| Crystal | Symmetry | Case | Theory | Remark | Volume [Å³/atom] |
|---|---|---|---|---|---|
| Ba2ZrTiO6 | Pmm2 | started as Pmm2 | rigid-ion Morse (force field) | doubtful | 13.9 |